Crystal, Case, Functional, Remark, Isotropic ¹⁰³Rh hyperfine coupling a [MHz], Anisotropic ¹⁰³Rh hyperfine constant b (A∥ = a + 2b) [MHz]
bixbyite In2O3, "Rh-on-In substitution, charge +1, spin 1/2, on the In site with 6 O at a mean 2.18 Å, about Ci symmetry, nucleus: Rh with 6 O at 1.99 to 2.05 Å, part of the defect and with the most spin", hybrid DFT (HSE06), "transition-metal guests' couplings missed their lab check; the orbital term is left out, and may be large", 39.9, 25.4